Simulation summary

1. Nb4SiSb2 (I4/mcm): r²SCAN+rVV10 volume 19.0 Å³/atom
2. BaAg2SiO4 (I222): r²SCAN volume 14.7 Å³/atom
3. Sr2Sn(Se4)(OH)6·6H2O (P-1): r²SCAN+rVV10 volume 11.1 Å³/atom
4. Mn8Zn5Al3 (I4/mmm): r²SCAN volume 14.2 Å³/atom
5. NOBr (Pnma): HSE06+D3 volume 23.3 Å³/atom
6. wolframite-type ScNbO4 (P2/c): r²SCAN volume 11.6 Å³/atom
7. CsRbBr (P3m1): r²SCAN+rVV10 volume 62.3 Å³/atom
8. Cs5Rb3Eu4Cl16 (Pmc21): r²SCAN+rVV10 volume 36.9 Å³/atom
9. MoFeB (Pnma), nonmagnetic calculation: r²SCAN volume 10.2 Å³/atom
10. PuPtAs (P63/mmc): r²SCAN volume 21.1 Å³/atom
11. SrCaCrTcO6 (P21): r²SCAN volume 11.5 Å³/atom
12. Sc2W15Au3 (P4/mmm): GGA-PBE volume 16.9 Å³/atom